DFT results

1. H|Ge1Si1|Br at −2% strain with 12.5×10¹² electrons per cm²: VASP (PBE, rigid bands) Stark contribution to the band-gap shift 40 meV, capacitance-equivalent thickness (CET) 1.65 nm
2. CN|Ge3|NC at +0.35% strain with 20×10¹² electrons per cm²: VASP (PBE, rigid bands) Stark contribution to the band-gap shift -22 meV
3. Br|Si2|CH3 at −1% strain with 19×10¹² electrons per cm²: DFT-r2SCAN Stark contribution to the band-gap shift 23 meV, capacitance-equivalent thickness (CET) 1.40 nm
4. H|Ge2Si1|H at −0.48% strain with 6×10¹² electrons per cm²: DFT-r2SCAN Stark contribution to the band-gap shift 38 meV, capacitance-equivalent thickness (CET) 1.84 nm